Computed values

With revTPSS, we obtain for monoclinic TaNb2MoAs8 (space group #6) (remark: doubtful: it includes the strain energy of another functional's geometry) a mixing energy relative to TaNbAs4 and NbMoAs4 in the P2/m structure of 7.755 meV per atom.